[MACE-MPA-0+D3(BJ) (machine-learned potential)] LiCsTeCl6 (P312), neutral V_Cl defect, 27 atoms per supercell, pure elements as reference: formation energy = 2.0 eV
[DFT-r2SCAN] YScTl2Te4 (P2/m), neutral Te vacancy (next to 1 Sc, 3 Tl and 2 Y), 32-atom cell, from the pure elements: formation energy = 3.5 eV
[DFT-HSE06] Fr2AgSbCl6 (Fm-3m), neutral Cl vacancy, 30-atom cell, from the pure elements (remark: doubtful: it includes the strain energy of another functional's geometry): formation energy = 2.6 eV
[DFT-HSE06] CaMg4Rh (Pmma), neutral Mg-on-Ca antisite, 24-atom cell, from the pure elements (remark: doubtful: it includes the strain energy of another functional's geometry): formation energy = 0.7 eV
[DFT-r2SCAN] Al4In2P5Sb (P3m1), neutral Cu_i defect, 36 atoms per supercell, pure elements as reference: formation energy = 1.8 eV
[DFT (LDA)] As5Te7I (P1), neutral V_As defect (site 4 of 5), 26 atoms per supercell, pure elements as reference (remark: doubtful: it includes the strain energy of another functional's geometry): formation energy = 1.9 eV
[DFT-PBEsol] Mo2Nb5Ti5 (C2/m), neutral V_Ti defect (next to 3 Mo, 8 Nb and 3 Ti), 36 atoms per supercell, pure elements as reference: formation energy = 2.3 eV
[DFT (LDA)] GaIn2NaF6 (Fm-3m), neutral Li_i defect, 40 atoms per supercell, pure elements as reference (remark: doubtful: it includes the strain energy of another functional's geometry): formation energy = -0.3 eV
[DFT (LDA)] Cd8SSe7 (P3m1), neutral V_Cd defect (site 6 of 8), 48 atoms per supercell, pure elements as reference (remark: doubtful: it includes the strain energy of another functional's geometry): formation energy = 3.6 eV
[DFT-HSE06] Ru3Ta (C2/m), neutral V_Ru defect (site 3 of 3), 32-atom supercell, Ta-rich conditions (remark: doubtful: it includes the strain energy of another functional's geometry): formation energy = 2.7 eV
[DFT-PBEsol] Ga2Hf5C3 (P-1), neutral V_Hf defect (site 3 of 3), 30 atoms per supercell, pure elements as reference: formation energy = 5.7 eV
[DFT-r2SCAN] AlIn5 (Cmmm), neutral V_Al defect, 36-atom supercell, Al-rich conditions (remark: doubtful: the cells may differ in a second way, such as a distortion that only some of them made, so their differences needn't come from the stated change): formation energy = -0.5 eV
[PET-MAD-S 1.6 (machine-learned potential)] Ti6C5O (C2/m), neutral V_C defect (site 3 of 3), 36 atoms per supercell, pure elements as reference: formation energy = 1.4 eV
[MACE-MPA-0 (machine-learned potential)] Pt4SnSe10 (P-3m1), neutral Pt_i defect, 45 atoms per supercell, pure elements as reference (remark: doubtful: it includes the strain energy of another functional's geometry): formation energy = 1.6 eV
[DFT-HSE06] Mo2W5Nb (I4/mmm), neutral Nb_Mo defect, 32 atoms per supercell, pure elements as reference (remark: doubtful: it includes the strain energy of another functional's geometry): formation energy = -0.2 eV
[PET-OMAD-S (machine-learned potential)] Ti5In (P-62m), neutral In-on-Ti antisite (next to 2 In and 10 Ti), 36-atom cell, In-rich: formation energy = -0.4 eV
[DFT-HSE06] C15 Rh2Lu, neutral Lu_Rh defect, 24-atom supercell, Lu-rich conditions (remark: doubtful: it includes the strain energy of another functional's geometry): formation energy = 0.1 eV
[r2SCAN+D3(BJ)] ZrVI6 (P-31m), neutral I vacancy, 24-atom cell, from the pure elements (remark: not the ground state): formation energy = 2.7 eV
[r2SCAN+SOC] CuAgBa2 (P-1), neutral V_Ba defect (7-fold site), 32 atoms per supercell, pure elements as reference (remark: doubtful: it includes the strain energy of another functional's geometry): formation energy = 1.6 eV
[DFT (LDA)] GaIn6ScN8 (Pm), neutral V_N defect (site 7 of 8), 32 atoms per supercell, pure elements as reference (remark: doubtful: it includes the strain energy of another functional's geometry): formation energy = 2.6 eV
[rev-vdW-DF2] Ga2Pt2Ba (I4/mmm), neutral Ba_i defect, 25 atoms per supercell, pure elements as reference (remark: doubtful: it includes the strain energy of another functional's geometry): formation energy = 3.0 eV
[DFT-r2SCAN] Cu2Ca3O5 (Immm), neutral O_i defect, 50 atoms per supercell, pure elements as reference: formation energy = 0.4 eV
[MACE-MPA-0 (machine-learned potential)] Sr2Ni4GeSi (P-3m1), neutral Si-on-Ni antisite (next to 3 Ge and 3 Ni), 32-atom cell, from the pure elements: formation energy = 0.0 eV
[DFT-PBEsol] AlRu4Hf3 (R-3m), neutral Al_Hf defect (14-fold site), 32 atoms per supercell, pure elements as reference: formation energy = 0.6 eV